RuBiAs(010) surface (No. 14), 6.4-Å-thick slab; HSE; DOS within ~0.2 eV of EF 0.373 states/eV per atom
ScZr8, (001) film, about 9 Å thick, with Hf for the outermost Sc; optPBE-vdW; DOS within ~0.2 eV of EF 1.997 states/eV per atom
TiTa2W4(001) surface (No. 12), 7.1-Å-thick slab; GGA-PBEsol; DOS within ~0.2 eV of EF 1.017 states/eV per atom
Ti4TaRu (No. 12); TM; DOS within ~0.2 eV of EF 1.144 states/eV per atom
ZrWCoSi2(100) surface (No. 119), 7.5-Å-thick slab; rVV10; DOS within ~0.2 eV of EF 0.841 states/eV per atom; spin polarization near EF -1.35 %; largest atomic spin magnetic moment 0.078 μ_B
CoPd2(001) surface (No. 12), 17.8-Å-thick slab; r²SCAN; DOS within ~0.2 eV of EF 0.754 states/eV per atom; spin polarization near EF -67.14 %; largest atomic spin magnetic moment 2.273 μ_B
Sn5Se5S(100) surface (No. 12), 12.2-Å-thick slab; DFT-LDA; DOS within ~0.2 eV of EF 0.624 states/eV per atom
Ta2CSb2 (No. 166), 2D sheet, N = 3 layers; r2SCAN+rVV10; DOS within ~0.2 eV of EF 0.404 states/eV per atom
CoTi2Ge2(100) surface (No. 127), 12.1-Å-thick slab; GGA-PBEsol; DOS within ~0.2 eV of EF 0.613 states/eV per atom
Sc2As(001) surface (No. 129), 7.4-Å-thick slab; GGA-PBEsol; DOS within ~0.2 eV of EF 0.967 states/eV per atom
AgCuAl(100) surface (No. 107), 6.3-Å-thick slab; GGA-PBEsol; DOS within ~0.2 eV of EF 0.400 states/eV per atom
Ag2Al(100) surface (No. 129), 5.7-Å-thick slab; HSE; DOS within ~0.2 eV of EF 0.295 states/eV per atom
Pt3Si(110) surface (No. 12), 9.1-Å-thick slab; HSE; DOS within ~0.2 eV of EF 0.408 states/eV per atom
HfNb6Mo2 (C2/m); HISS; DOS within ~0.2 eV of EF 0.901 states/eV per atom
Hf2TiNi2 (No. 71); DFT-LDA; DOS within ~0.2 eV of EF 1.063 states/eV per atom
NbMoN(11-20) surface (No. 156), 6.2-Å-thick slab; MS0; DOS within ~0.2 eV of EF 0.535 states/eV per atom
PdRuF6 (R-3), (10-10) surface, 7.2 Å film; GGA-PBEsol (remark: doubtful); DOS within ~0.2 eV of EF 0.483 states/eV per atom; spin polarization near EF -58.90 %; largest atomic spin magnetic moment 1.546 μ_B
Pd3Ag(111) surface (No. 221), 9.0-Å-thick slab; vdW-DF-cx; DOS within ~0.2 eV of EF 1.248 states/eV per atom
NiSn, (11-20) film, about 14 Å thick, with Ge for the outermost Sn; HSE; DOS within ~0.2 eV of EF 0.397 states/eV per atom
Mg3Ga(111) surface (No. 221), 12.5-Å-thick slab; GGA-PBEsol (remark: doubtful); DOS within ~0.2 eV of EF 0.419 states/eV per atom
LaYGa2Al2(11-20) surface (No. 164), 8.6-Å-thick slab; r²SCAN; DOS within ~0.2 eV of EF 0.521 states/eV per atom
HgTl (Pm-3m), (110) surface, 5.3 Å film; HSE; DOS within ~0.2 eV of EF 0.520 states/eV per atom
YScSe2 (No. 160); r²SCAN; DOS within ~0.2 eV of EF 0.297 states/eV per atom; mean Fermi speed 2.871 10⁵ m/s
Fe2Pd7(001) surface (No. 69), 11.6-Å-thick slab; optPBE-vdW; DOS within ~0.2 eV of EF 0.811 states/eV per atom; spin polarization near EF -51.42 %; largest atomic spin magnetic moment 3.312 μ_B